Calculated properties

MoCl5 adsorbed on a full inhibitor layer of (dimethylamino)trimethylsilane (bound by SiMe3(NMe2) → SiC5H14N* + ½ H2; 2.0 per nm²) on clean molybdenum (110) surface (1.54 nm² supercell) was studied in r2SCAN+rVV10 (remark: the inhibitors move aside, over an unknown barrier), where its shortest distance from the molecule's Cl to the surface's Mo equals 2.54 Å, its vertical distance of the precursor's Mo above the undisturbed layer's highest heavy atom equals -0.8 Å and its Q_Bader(adsorbate) equals -1.58 e.